{"compound": "C25H34O3", "space_group": "P1", "method": "r2SCAN+rVV10", "C11 [GPa]": 20.3, "C12 [GPa]": 5.2, "C13 [GPa]": 8.0, "C22 [GPa]": 20.8, "C23 [GPa]": 8.0, "C33 [GPa]": 22.7}